Calculated properties

tetragonal Co4Al3Ge in No. 123, biaxially strained by -1% in the (001) plane by DFT-PBEsol → theoretical bandgap energy 0.00 eV
orthorhombic BaLu2O4 in No. 63 by HSE12s → theoretical bandgap energy 4.68 eV